Within PBEsol, ferroelectric Pca21-phase ZrO2 with uncompensated V_O (1.56% of O sites) ((001) film at -2% biaxial strain, Zr32O63 cell, uniform polarization reversal through the tetragonal structure) (remark: not checked against measurements) is found to have an energy barrier to polarisation reversal, ΔE_b of 41.2 meV per formula unit, an energy difference between the reversed and initial states at fixed dopant positions of 0.1 meV per formula unit and a switched charge density along c divided by two (P_s) of 61.6 μC/cm².
Within r2SCAN, polar o-HfO2 with 6.25% of the cations replaced by Gd and 1.56% of the O sites left vacant as compensation ((111) film at +2% biaxial strain, one quasi-random Hf30Gd2O63 cell, uniform polarization reversal through the tetragonal structure) (remark: not checked against measurements; the tetragonal structure is no minimum here, so the path may pass by others) is found to have an energy barrier to polarisation reversal, ΔE_b of 52.5 meV per formula unit, an energy difference between the reversed and initial states at fixed dopant positions of 18.3 meV per formula unit and a switched charge density along c divided by two (P_s) of 41.2 μC/cm².
Within r2SCAN+rVV10, polar o-ZrO2 with 3.12% of the cations replaced by Zn and 1.56% of the O sites left vacant as compensation ((001) film at 0% biaxial strain, one quasi-random Zr31ZnO63 cell, uniform polarization reversal with the polar and spacer layers swapping roles) (remark: not checked against measurements) is found to have an energy barrier to polarisation reversal, ΔE_b of 39.2 meV per formula unit, an energy difference between the reversed and initial states at fixed dopant positions of 18.3 meV per formula unit and a switched charge density along c divided by two (P_s) of 49.9 μC/cm².
Within r2SCAN+rVV10, wurtzite AlN co-doped with Ca (8.33% of cation sites) and Ti (8.33% of cation sites) ((0001) film at -1% biaxial strain, one quasi-random Al40Ca4Ti4N48 cell, uniform polarization reversal through the layered hexagonal structure) (remark: not checked against measurements) is found to have an energy barrier to polarisation reversal, ΔE_b of 442.8 meV per formula unit, an energy difference between the reversed and initial states at fixed dopant positions of 15.1 meV per formula unit and a switched charge density along c divided by two (P_s) of 131.8 μC/cm².
Within r2SCAN, the polar Pca2₁ phase of HfO2 with 6.25 cat.% Al and 6.25 cat.% Ta ((001) film at 0% biaxial strain, one quasi-random Hf28Al2Ta2O64 cell, uniform polarization reversal with oxygen crossing the cation planes, through Pbcm) (remark: not checked against measurements) is found to have an energy barrier to polarisation reversal, ΔE_b of 181.0 meV per formula unit, an energy difference between the reversed and initial states at fixed dopant positions of 2.8 meV per formula unit and a switched charge density along c divided by two (P_s) of 76.0 μC/cm².
wurtzite Al0.67Sc0.33N co-doped with Mg (4.17% of cation sites) and Ti (4.17% of cation sites) (stress-free, one quasi-random Al28Sc16Ti2Mg2N48 cell, uniform polarization reversal through the layered hexagonal structure) was studied in r2SCAN (remark: not checked against measurements), where its energy barrier to polarisation reversal, ΔE_b equals 61.9 meV per formula unit, its energy difference between the reversed and initial states at fixed dopant positions equals 7.0 meV per formula unit and its switched charge density along c divided by two (P_s) equals 108.1 μC/cm².
polar o-HfO2 with 6.25% of the cations replaced by Lu and 1.56% of the O sites left vacant as compensation ((111) film at 0% biaxial strain, one quasi-random Hf30Lu2O63 cell, lowest unconstrained path found for polarization reversal in 32 formula units) was studied in HSE06 on r2SCAN+rVV10 geometries (remark: not checked against measurements), where its energy barrier to polarisation reversal, ΔE_b equals 43.6 meV per formula unit.
Within r2SCAN, Pca2₁ ZrO2 ((011) film at +1% biaxial strain, uniform polarization reversal through the tetragonal structure) (remark: not checked against measurements) is found to have an energy barrier to polarisation reversal, ΔE_b of 42.2 meV per formula unit and a switched charge density along c divided by two (P_s) of 48.7 μC/cm².
Within LDA, polar o-HfO2 with 6.25% of the cations replaced by In and 1.56% of the O sites left vacant as compensation ((111) film at +2% biaxial strain, one quasi-random Hf30In2O63 cell, uniform polarization reversal through the tetragonal structure) (remark: not checked against measurements; the tetragonal structure is distorted) is found to have an energy barrier to polarisation reversal, ΔE_b of 48.3 meV per formula unit, an energy difference between the reversed and initial states at fixed dopant positions of -6.2 meV per formula unit and a switched charge density along c divided by two (P_s) of 48.5 μC/cm².
Within PBEsol, polar o-HfO2 with 6.25% of the cations replaced by Na and 4.69% of the O sites left vacant as compensation (stress-free, one quasi-random Hf30Na2O61 cell, lowest unconstrained path found for polarization reversal in 32 formula units) (remark: not checked against measurements; the path passes a structure below both polar states) is found to have an energy barrier to polarisation reversal, ΔE_b of 9.6 meV per formula unit.
polar orthorhombic (Pca21) ZrO2 with Nd on 6.25% of the cation sites and compensating vacancies on 1.56% of the O sites ((111) film at +2% biaxial strain, one quasi-random Zr30Nd2O63 cell, lowest unconstrained path found for polarization reversal in 32 formula units) was studied in HSE06 on r2SCAN+rVV10 geometries (remark: not checked against measurements; the saddle is unconfirmed; its saddle is one of uniform reversal), where its energy barrier to polarisation reversal, ΔE_b equals 22.7 meV per formula unit.
the polar Pca2₁ phase of Hf0.5Zr0.5O2 with 6.25 cat.% La and 6.25 cat.% Ta ((001) film at 0% biaxial strain, one quasi-random Hf14Zr14La2Ta2O64 cell, uniform polarization reversal with oxygen crossing the cation planes, through Pbcm) was studied in r2SCAN+rVV10 (remark: not checked against measurements), where its energy barrier to polarisation reversal, ΔE_b equals 139.7 meV per formula unit, its energy difference between the reversed and initial states at fixed dopant positions equals 0.3 meV per formula unit and its switched charge density along c divided by two (P_s) equals 68.4 μC/cm².
polar o-Hf0.5Zr0.5O2 with 3.12% of the cations replaced by Sr and 1.56% of the O sites left vacant as compensation ((111) film at -3% biaxial strain, one quasi-random Zr16Hf15SrO63 cell, uniform polarization reversal with oxygen crossing the cation planes, through Pbcm) was studied in r2SCAN+rVV10 (remark: not checked against measurements), where its energy barrier to polarisation reversal, ΔE_b equals 117.1 meV per formula unit, its energy difference between the reversed and initial states at fixed dopant positions equals -2.2 meV per formula unit, its switched charge density along c divided by two (P_s) equals 62.1 μC/cm² and its out-of-plane component of the spontaneous polarization (P_s) equals 37.5 μC/cm².
wurtzite AlN with Mg on 8.33% of the cation sites and Hf on 8.33% of the cation sites ((0001) film at +1% biaxial strain, one quasi-random Al40Mg4Hf4N48 cell, uniform polarization reversal through the layered hexagonal structure) was studied in r2SCAN+rVV10 (remark: not checked against measurements), where its energy barrier to polarisation reversal, ΔE_b equals 255.2 meV per formula unit, its energy difference between the reversed and initial states at fixed dopant positions equals 3.0 meV per formula unit and its switched charge density along c divided by two (P_s) equals 118.8 μC/cm².
Pca2₁ Hf0.5Zr0.5O2 ((101) film at 0% biaxial strain, one quasi-random Hf16Zr16O64 cell, lowest unconstrained path found for polarization reversal in 32 formula units) was studied in r2SCAN+rVV10 (remark: not checked against measurements), where its energy barrier to polarisation reversal, ΔE_b equals 57.3 meV per formula unit.
Within r2SCAN+rVV10, polar orthorhombic Hf0.5Zr0.5O2 (space group 29) with a cation-site Sn fraction of 6.25% ((111) film at -2% biaxial strain, one quasi-random Hf15Zr15Sn2O64 cell, uniform polarization reversal with oxygen crossing the cation planes, through Pbcm) (remark: not checked against measurements) is found to have an energy barrier to polarisation reversal, ΔE_b of 130.1 meV per formula unit, an energy difference between the reversed and initial states at fixed dopant positions of -2.4 meV per formula unit, a switched charge density along c divided by two (P_s) of 66.4 μC/cm² and an out-of-plane component of the spontaneous polarization (P_s) of 39.6 μC/cm².
polar orthorhombic (Pca21) ZrO2 with S on 6.25% of the anion sites (stress-free, Zr32O60S4 cell, uniform polarization reversal with the polar and spacer layers swapping roles) was studied in r2SCAN+rVV10 (remark: not checked against measurements), where its energy barrier to polarisation reversal, ΔE_b equals 102.0 meV per formula unit, its energy difference between the reversed and initial states at fixed dopant positions equals 79.9 meV per formula unit and its switched charge density along c divided by two (P_s) equals 53.9 μC/cm².
Within HSE06 on r2SCAN+rVV10 geometries, ferroelectric Pca21-phase Hf0.5Zr0.5O2 with uncompensated V_O (3.12% of O sites) ((111) film at 0% biaxial strain, one quasi-random Hf16Zr16O62 cell, lowest unconstrained path found for polarization reversal in 32 formula units) (remark: not checked against measurements; a path that begins at a vacancy wasn't tried) is found to have an energy barrier to polarisation reversal, ΔE_b of 63.7 meV per formula unit.
Within r2SCAN, polar orthorhombic (Pca21) HfO2 with Sc on 6.25% of the cation sites and compensating vacancies on 1.56% of the O sites ((001) film at +3% biaxial strain, one quasi-random Hf30Sc2O63 cell, uniform polarization reversal with oxygen crossing the cation planes, through Pbcm) (remark: not checked against measurements) is found to have an energy barrier to polarisation reversal, ΔE_b of 193.1 meV per formula unit, an energy difference between the reversed and initial states at fixed dopant positions of 2.6 meV per formula unit and a switched charge density along c divided by two (P_s) of 75.6 μC/cm².
polar orthorhombic ZrO2 (space group 29) with a cation-site Ti fraction of 12.5% ((001) film at 0% biaxial strain, one quasi-random Zr28Ti4O64 cell, lowest unconstrained path found for polarization reversal in 32 formula units) was studied in r2SCAN (remark: not checked against measurements), where its energy barrier to polarisation reversal, ΔE_b equals 12.0 meV per formula unit.
Within r2SCAN, polar o-HfO2 with 6.25% of the cations replaced by Tb and 1.56% of the O sites left vacant as compensation (stress-free, one quasi-random Hf30Tb2O63 cell, lowest unconstrained path found for polarization reversal in 32 formula units) (remark: not checked against measurements) is found to have an energy barrier to polarisation reversal, ΔE_b of 55.0 meV per formula unit.
Within r2SCAN+rVV10, wurtzite AlN with Ga on 16.7% of the cation sites and Lu on 16.7% of the cation sites (stress-free, one quasi-random Al32Ga8Lu8N48 cell, uniform polarization reversal through the layered hexagonal structure) (remark: not checked against measurements) is found to have an energy barrier to polarisation reversal, ΔE_b of 237.1 meV per formula unit, an energy difference between the reversed and initial states at fixed dopant positions of 0.5 meV per formula unit and a switched charge density along c divided by two (P_s) of 122.8 μC/cm².
Within PBEsol, ZrO2 in the polar orthorhombic Pca2_1 structure with Y replacing 3.12% and Gd replacing 3.12% of the cations, charge-balanced by vacancies on 1.56% of the O sites (stress-free, one quasi-random Zr30YGdO63 cell, lowest unconstrained path found for polarization reversal in 32 formula units) (remark: not checked against measurements) is found to have an energy barrier to polarisation reversal, ΔE_b of 28.4 meV per formula unit.
Within HSE06 on r2SCAN+rVV10 geometries, the polar Pca2₁ phase of ZrO2 with 6.25 cat.% Zn and 6.25 cat.% Mo (stress-free, one quasi-random Zr28Zn2Mo2O64 cell, uniform polarization reversal with the polar and spacer layers swapping roles) (remark: not checked against measurements) is found to have an energy barrier to polarisation reversal, ΔE_b of 14.5 meV per formula unit.